{"compound": "AlRuVO5", "space_group": "Cc", "method": "r2SCAN+U", "formation energy [eV atom⁻¹]": -2.3}
{"compound": "TaPd2Ge3", "space_group": "Cmcm", "method": "r²SCAN", "formation energy [eV atom⁻¹]": -0.1}
{"compound": "Au2RuMoO6", "space_group": "Cmmm", "method": "r²SCAN", "formation energy [eV atom⁻¹]": -1.0}
{"compound": "La2V2Ge3", "space_group": "Cmmm", "method": "r²SCAN", "formation energy [eV atom⁻¹]": -0.4}
{"compound": "Fe2CoCu", "space_group": "P4/mmm", "method": "r²SCAN", "formation energy [eV atom⁻¹]": 0.0}
{"compound": "LiI", "space_group": "P6_3mc", "method": "r²SCAN", "formation energy [eV atom⁻¹]": -1.4, "measured": "LiI (cubic, Fm-3m): formation enthalpy = -270.3 kJ/mol (298 K)"}
{"compound": "SnSiO4", "space_group": "I4_1/amd", "method": "r2SCAN+rVV10", "formation energy [eV atom⁻¹]": -2.4}
{"compound": "CuSc3O5", "space_group": "C2/m", "method": "r²SCAN", "formation energy [eV atom⁻¹]": -3.2}
{"compound": "Sn6(S6)(P2S6)6", "space_group": "P1", "method": "r2SCAN+rVV10", "formation energy [eV atom⁻¹]": -0.3}
{"compound": "P3O7", "space_group": "Cc", "method": "r2SCAN+rVV10", "formation energy [eV atom⁻¹]": -2.1}
{"compound": "Cu2Ni3S4", "space_group": "P-1", "method": "r2SCAN+rVV10", "formation energy [eV atom⁻¹]": -0.4}
{"compound": "Al12W5O33", "space_group": "R-3", "method": "r²SCAN", "formation energy [eV atom⁻¹]": -2.9}
{"compound": "NiTi7N8", "space_group": "P2_1/m", "method": "r²SCAN", "formation energy [eV atom⁻¹]": -1.7}
{"compound": "CuAl3O5", "space_group": "P6_3/mmc", "method": "r²SCAN", "formation energy [eV atom⁻¹]": -2.6}
{"compound": "Er(OH)Se", "space_group": "Pnma", "method": "r2SCAN+rVV10", "formation energy [eV atom⁻¹]": -2.2}
{"compound": "SnGe2Sb", "space_group": "P-3m1", "method": "r2SCAN+rVV10", "formation energy [eV atom⁻¹]": 0.0}
{"compound": "In2IrO5", "space_group": "Pc", "method": "r²SCAN", "formation energy [eV atom⁻¹]": -1.4}
{"compound": "InBi2", "space_group": "C2/m", "method": "r2SCAN+rVV10", "formation energy [eV atom⁻¹]": 0.0}
{"compound": "Ag2ZnSiS4", "space_group": "I-4", "method": "r²SCAN", "formation energy [eV atom⁻¹]": -0.6}
{"compound": "Ti2Ru2Si", "space_group": "P6_3/mmc", "method": "r²SCAN", "formation energy [eV atom⁻¹]": -0.8}
{"compound": "BaMoO3F2", "space_group": "P-1", "method": "HSE06", "formation energy [eV atom⁻¹]": -2.8}
{"compound": "PrB2O4Cl", "space_group": "P2_1", "method": "r2SCAN+rVV10", "formation energy [eV atom⁻¹]": -2.9}
{"compound": "Bi2CoSnO6", "space_group": "P2_1/c", "method": "HSE06+D3", "formation energy [eV atom⁻¹]": -1.4}
{"compound": "MgCu2Ag", "space_group": "P3", "method": "r²SCAN", "formation energy [eV atom⁻¹]": -0.1}